Simulation summary

the aqueous conversion of [Fe(C6H5O7)(OH)(H2O)2]²⁻ (octahedral, quintet, ligand bound by 1 alcohol OH and 2 carboxyl O, protonated at coordinated alcohol O) to [Fe(C6H5O7)(OH)(H2O)]²⁻ (trigonal bipyramidal, quintet, ligand bound by 1 alcohol OH and 2 carboxyl O, protonated at coordinated alcohol O) (balanced by liquid water; ligand, in any protonation state: citrate) was studied in ωB97M-V/SMD//B3LYP-D4 with no outer waters (remark: not checked against measurements), where its standard Gibbs energy change at 25 °C equals 4.3 kJ/mol. Within PBE0-D3(BJ)/SMD//B3LYP-D4 with no outer waters, the aqueous conversion of [TeO2(C6H4O2)(OH)2]²⁻ (octahedral, singlet, ligand bound by 2 phenolic O) to [TeO2(C6H5O2)(OH)3]²⁻ (octahedral, singlet, ligand bound by 1 phenolic O, protonated at phenolic O) (balanced by liquid water; ligand, in any protonation state: catecholate) (remark: not checked against measurements) is found to have a standard Gibbs energy change at 25 °C of 28.6 kJ/mol. Within PBE0-D3(BJ)/SMD//B3LYP-D4 with no outer waters, the aqueous conversion of [Sn(C6H6O7)(H2O)] (distorted seesaw, singlet, ligand bound by 1 alcohol OH and 2 carboxyl O, protonated at carboxyl O and coordinated alcohol O) to [Sn(C6H6O7)] (trigonal pyramidal, singlet, ligand bound by 1 alcohol OH and 2 carboxyl O, protonated at carboxyl O and coordinated alcohol O) (balanced by liquid water; ligand, in any protonation state: citrate) (remark: not checked against measurements) is found to have a standard Gibbs energy change at 25 °C of 1.0 kJ/mol. the aqueous conversion of [Ag(NO3)2(H2O)2]⁻ (roughly seesaw, singlet, ligand bound by 2 O) to [Ag(NO3)2]⁻ (linear, singlet, ligand bound by 2 O) (balanced by liquid water; ligand, in any protonation state: nitrate) was studied in LC-ωPBE-D3(BJ)/SMD//B3LYP-D4 with no outer waters (remark: not checked against measurements), where its standard Gibbs energy change at 25 °C equals -21.6 kJ/mol. Within LC-ωPBE-D3(BJ)/SMD//B3LYP-D4 with no outer waters, the aqueous conversion of [Ti(C5H7O2)2(H2O)2]²⁺ (octahedral, singlet, ligand bound by 4 carbonyl O) to [Ti(C5H7O2)2(H2O)3]²⁺ (capped trigonal prismatic, singlet, ligand bound by 4 carbonyl O) (balanced by liquid water; ligand, in any protonation state: acetylacetonate) (remark: not checked against measurements) is found to have a standard Gibbs energy change at 25 °C of 24.3 kJ/mol. Within ωB97M-V/SMD//B3LYP-D4 with no outer waters, the aqueous conversion of [Sn(SO4)2]²⁻ (distorted pyramidal, with the ion at the apex, singlet, ligand bound by 4 sulfuryl O) to [Sn(SO4)2(H2O)2]²⁻ (seesaw, singlet, ligand bound by 2 sulfuryl O) (balanced by liquid water; ligand, in any protonation state: sulfate) (remark: not checked against measurements) is found to have a standard Gibbs energy change at 25 °C of 1.1 kJ/mol. the aqueous conversion of [Sn(H3SiO4)2(H2O)2] (seesaw, singlet, ligand bound by 2 O, protonated at O ×6) to [Sn(H3SiO4)2(H2O)] (trigonal pyramidal, singlet, ligand bound by 2 O, protonated at O ×6) (balanced by liquid water; ligand, in any protonation state: silicate) was studied in r2SCAN-D4/SMD//B3LYP-D4 with no outer waters (remark: not checked against measurements), where its standard Gibbs energy change at 25 °C equals -0.9 kJ/mol. the aqueous conversion of [Zr(C2H3O2)(OH)2(H2O)5]⁺ (dodecahedral, singlet, ligand bound by 1 carboxyl O) to [Zr(C2H3O2)(OH)2(H2O)3]⁺ (octahedral, singlet, ligand bound by 1 carboxyl O) (balanced by liquid water; ligand, in any protonation state: acetate) was studied in PBE0-D3(BJ)/SMD//B3LYP-D4 with no outer waters (remark: not checked against measurements), where its standard Gibbs energy change at 25 °C equals -33.0 kJ/mol. Within PBE0-D3(BJ)/SMD//B3LYP-D4 with no outer waters, the aqueous conversion of [RuO3(C2H5NO2)(H2O)] (trigonal bipyramidal, triplet, ligand bound by 1 amine N, protonated at carboxyl O) to [RuO2(C2H5NO2)(OH)2] (trigonal bipyramidal, singlet, ligand bound by 1 carboxyl O, protonated at amine N) (balanced by liquid water; ligand, in any protonation state: glycinate) (remark: not checked against measurements) is found to have a standard Gibbs energy change at 25 °C of 10.0 kJ/mol. Within r2SCAN-D4/SMD//B3LYP-D4 with no outer waters, the aqueous conversion of [Ce(SO4)(OH)(H2O)7]⁺ (tricapped trigonal prismatic, singlet, ligand bound by 1 sulfuryl O) to [Ce(SO4)(OH)(H2O)5]⁺ (square antiprismatic, singlet, ligand bound by 2 sulfuryl O) (balanced by liquid water; ligand, in any protonation state: sulfate) (remark: not checked against measurements) is found to have a standard Gibbs energy change at 25 °C of -14.1 kJ/mol. the aqueous conversion of [Y(C2HO4)(H2O)6]²⁺ (square antiprismatic, singlet, ligand bound by 2 carboxyl O, protonated at carboxyl O) to [Y(C2HO4)(H2O)7]²⁺ (dodecahedral, singlet, ligand bound by 1 carboxyl O, protonated at carboxyl O) (balanced by liquid water; ligand, in any protonation state: oxalate) was studied in LC-ωPBE-D3(BJ)/SMD//B3LYP-D4 with no outer waters (remark: not checked against measurements), where its standard Gibbs energy change at 25 °C equals 24.5 kJ/mol. Within ωB97M-V/SMD//B3LYP-D4 with no outer waters, the aqueous conversion of [In(C3H4N2)2(OH)(H2O)3]²⁺ (octahedral, singlet, ligand bound by 2 ring N, protonated at ring N ×2) to [In(C3H4N2)2(OH)(H2O)4]²⁺ (pentagonal bipyramidal, singlet, ligand bound by 2 ring N, protonated at ring N ×2) (balanced by liquid water; ligand, in any protonation state: pyrazole) (remark: not checked against measurements) is found to have a standard Gibbs energy change at 25 °C of 18.3 kJ/mol. the aqueous conversion of [Zr(C4H5NO4)(OH)2(H2O)2] (pentagonal bipyramidal, singlet, ligand bound by 1 amine N and 2 carboxyl O) to [Zr(C4H5NO4)(OH)2(H2O)3] (dodecahedral, singlet, ligand bound by 1 amine N and 2 carboxyl O) (balanced by liquid water; ligand, in any protonation state: iminodiacetate) was studied in ωB97M-V/SMD//B3LYP-D4 with no outer waters (remark: not checked against measurements), where its standard Gibbs energy change at 25 °C equals 19.2 kJ/mol. the aqueous conversion of [Sn(C6H5O2)(H2O)2]⁺ (distorted seesaw, singlet, ligand bound by 1 phenolic O and 1 phenolic OH, protonated at coordinated phenolic O) to [Sn(C6H5O2)(H2O)]⁺ (trigonal pyramidal, singlet, ligand bound by 1 phenolic O and 1 phenolic OH, protonated at coordinated phenolic O) (balanced by liquid water; ligand, in any protonation state: catecholate) was studied in ωB97M-V/SMD//B3LYP-D4 with no outer waters (remark: not checked against measurements), where its standard Gibbs energy change at 25 °C equals 11.6 kJ/mol. Within PBE0-D3(BJ)/SMD//B3LYP-D4 with no outer waters, the aqueous conversion of [Mn(C3H2O4)2(H2O)2]²⁻ (octahedral, sextet, ligand bound by 4 carboxyl O) to [Mn(C3H2O4)2]²⁻ (tetrahedral, sextet, ligand bound by 4 carboxyl O) (balanced by liquid water; ligand, in any protonation state: malonate) (remark: not checked against measurements) is found to have a standard Gibbs energy change at 25 °C of 6.9 kJ/mol. Within PBE0-D3(BJ)/SMD//B3LYP-D4 with no outer waters, the aqueous conversion of [Bi(C6H4O2)(OH)(H2O)2] (roughly square pyramidal, singlet, ligand bound by 2 phenolic O) to [Bi(C6H4O2)(OH)(H2O)] (seesaw, singlet, ligand bound by 2 phenolic O) (balanced by liquid water; ligand, in any protonation state: catecholate) (remark: not checked against measurements) is found to have a standard Gibbs energy change at 25 °C of -7.0 kJ/mol.